Simulation summary

Task: estimate the r2SCAN-D4/SMD//B3LYP-D4 result for Al–N bond cleavage in Al(OH)$_2$(H$_2$O)-NHAl(OH)$_2$(H$_2$O) (a cluster model of AlN) by HF together with H$_3$O⁺ in aqueous solution (3 additional explicit water molecules, 1 M preassociated etchant, incoming ligand binds to the metal first) (remark: this method missed its lab check; includes the metal's uptake of water; the metal may hold too few waters; forms with a further bridge, which can be much lower, were left out).
Answer: activation free energy from the separated reactants to the first transition state (Al–F bond formation) at 25 °C -48.1 kJ mol⁻¹ and ΔG of the product complex vs. separated reactants (25 °C) -150.3 kJ mol⁻¹

Task: estimate the LC-ωPBE-D3(BJ)/SMD//B3LYP-D4 result for the reaction in which water breaks the Si-H bond of aqueous SiH(OH)$_2$-H (+3 explicit H2O, pure H2O, associative) (remark: this method missed its lab check; in ωB97M-V/SMD it lies below a neighboring minimum, so is no barrier from that side).
Answer: G$_{rel}$ of the Si–O bond-forming, H-transfer transition state TS1 (25 °C, zero at separated reactants) 73.5 kJ mol⁻¹

Task: estimate the LC-ωPBE-D3(BJ)/SMD//B3LYP-D4 result for neutral Si–Ge bond hydrolysis in SiH$_2$(GeH$_3$)–GeH$_3$ (SiGe cluster model) in water (neat H₂O, direct path not via an adduct, 2 added explicit H₂O) (remark: this method missed its lab check; no saddle was found, so a constrained structure stands in for it).
Answer: ΔG‡(TS1) from separated reactants for Si–O formation, Si–Ge cleavage and H transfer at 25 °C 147.0 kJ mol⁻¹

Q: What does ωB97M-V/C-PCM//B3LYP-D4 give for the aqueous cleavage of the Si-O bond of Si(OH)3-OH by water (helped by H2PO4⁻) (3 additional explicit H₂O, etchant at 1 mol L⁻¹, associative reaction path) (remark: this method missed its lab check; in ωB97M-V/SMD it lies below a neighboring minimum, so is no barrier from that side)?
A: The G$_{rel}$ of the Si–O bond-forming, H-transfer transition state TS1 (25 °C, zero at separated reactants) is 48.9 kJ mol⁻¹.

Q: What does ωB97M-V/C-PCM//B3LYP-D4 give for SiH$_3$-OH(aq) hydrolysis via Si–O scission (+3 explicit H2O, pure H2O, associative) (remark: this method missed its lab check; in ωB97M-V/SMD it lies below a neighboring minimum, so is no barrier from that side)?
A: The ΔG‡(TS1) relative to separated reactants (Si–O formation + 2 H transfers, 25 °C) is 99.2 kJ mol⁻¹ and the relative Gibbs energy of TS2 at 25 °C (Si-O cleavage and 2 H transfers, separated reactants set to zero) is 98.6 kJ mol⁻¹.

Task: estimate the ωB97M-V/C-PCM//B3LYP-D4 result for H$_3$PO$_4$ attack on a Si(OH)F$_2$-OSiH$_3$ cluster representing SiO$_2$ with Si–O bond rupture in aqueous medium (+1 explicit H2O, [etchant] = 1 M, associative route) (remark: this method missed its lab check; in ωB97M-V/SMD it lies below a neighboring minimum, so is no barrier from that side).
Answer: activation free energy from the separated reactants to the first transition state (Si–O bond formation) at 25 °C 24.9 kJ mol⁻¹ and Gibbs free energy of the second transition state (H transfer) relative to the separated reactants at 25 °C 53.7 kJ mol⁻¹

Task: estimate the LC-ωPBE-D3(BJ)/SMD//B3LYP-D4 result for the aqueous cleavage of the Hf-O bond of Hf(OH)3-OTi(OH)3 (a cluster model of doped or mixed HfO2) by H2O2 (keeping its O-O bond) (3 further explicit waters, etchant at 1 mol/L, a path on which the metal first binds the new group) (remark: this method missed its lab check; includes the metal's uptake of water; the metal may hold too few waters; forms with a further bridge, which can be much lower, were left out).
Answer: activation free energy from the separated reactants to the first transition state (Hf–O bond formation) at 25 °C -16.5 kJ mol⁻¹, relative Gibbs energy of intermediate 1 (bond intact, new group other than H2O on the metal center, 25 °C, separated reactants = 0) -41.1 kJ mol⁻¹, Gibbs free energy of the second transition state (H transfer) relative to the separated reactants at 25 °C -39.2 kJ mol⁻¹, ΔG of the second intermediate vs. separated reactants (bond intact, new ligand other than H2O on the metal, 25 °C) -53.8 kJ mol⁻¹ and Gibbs energy ΔG of transition state 3 (involving 2 hydrogen transfers) at 25 °C referenced to the reactants at infinite separation -15.1 kJ mol⁻¹

Task: estimate the r2SCAN-D4/SMD//B3LYP-D4 result for Si-H bond scission in Si(SiH$_3$)F$_2$-H by HF$_2$⁻ and NH$_4$⁺ in aqueous solution (model of silicon) (3 additional explicit water molecules, 1 M preassociated etchant, associative pathway) (remark: this method missed its lab check; no saddle was found, so a constrained structure stands in for it).
Answer: activation free energy from the separated reactants to the first transition state (Si–F bond formation) at 25 °C 29.9 kJ mol⁻¹